Computed values

α-aluminium oxide, Mg-Mg pair (MgAl–MgAl), charge 0, spin 1, about Ci symmetry, nucleus: Mg with 6 O at 1.90 to 2.25 Å, part of the defect, 2.01 Å from the atom with the most spin, mean of 2 alike; r2SCAN on HSE06 geometries (remark: the isotropic part lacks core polarization); isotropic ²⁵Mg hyperfine coupling a: 2.16 MHz; axial ²⁵Mg hyperfine coupling b (A∥ = a + 2b): 0.17 MHz
amorphous In-Ga-Zn oxide (In:Ga:Zn = 1:4:1), 13 O atoms (those within 4 Å of the defect) at an O vacancy (charge +2; the missing O was bonded to 1 In and 2 Ga; nearest metals Ga at 2.6 Å, In at 2.6 Å, Ga at 2.8 Å, Ga at 3.0 Å and Ga at 3.2 Å); r2SCAN meta-GGA (remark: not checked against measurements; a learned potential made the glass; without the cell's charged background, about 0.2 eV higher per unit of positive charge); mean initial-state O 1s binding-energy shift (relative to the same atoms without the defect): 0.35 eV